Simulation summary

According to r2SCAN+rVV10 with HSE06 band edges, the cubic Cu$_3$Au(110)/rhombohedral B$_6$As(10-11) interface (remark: this method failed a lab check: a barrier's change between two metals on one substrate) has an electron barrier of 1.77 eV and a hole barrier of 1.62 eV.

According to DFT (r2SCAN), In$_2$AsP(001) with a Nb$_3$Ga overlayer has an interface energy of -0.23 J/m².

At the r2SCAN+rVV10 with HSE06 band edges level, a tetragonal ZnP$_2$(001)/rhombohedral MnTiO$_3$(10-14) stack shows a valence offset (film less substrate) of 1.29 eV and a conduction offset (film less substrate) of 0.06 eV.

According to r2SCAN+rVV10 with HSE06 band edges, I4/mcm Hf2Si(211) on P63/mmc CaIn2P2(0001) (remark: this method failed a lab check: a barrier's change between two metals on one substrate) has an electron barrier of 1.06 eV and a hole barrier of 0.08 eV.

At the r2SCAN+rVV10 with HSE06 band edges level, the monoclinic Pt$_5$Se$_4$(001)/tetragonal InGaSb$_2$(100) [zincblende (110)] interface (remark: this method failed a lab check: a barrier's change between two metals on one substrate) shows an electron barrier of 0.17 eV and a hole barrier of -0.06 eV.

According to a dielectric-dependent hybrid+SOC, Ba0.5Ca0.5ZrO3/SrHfO3 on KTaO3(001) (remark: this method failed a lab check: barrier for electrons) has an electron barrier from the first layer into the second of 0.872 eV.

According to r2SCAN+rVV10 with HSE06 band edges, P-6m2 WN(10-10) on C2/m SrBi2O4(100) (remark: this method failed a lab check: a barrier's change between two metals on one substrate) has an electron barrier of 2.30 eV and a hole barrier of 1.23 eV.

At the DFT (r2SCAN) level, the crystalline IrRh/ZrO$_2$ interface, interfacial oxygen 4.5 nm⁻² (remark: a learned potential made the glass) shows a work function of the parted electrode of 6.069 eV and a unrelaxed work of separation of 1.760 J/m².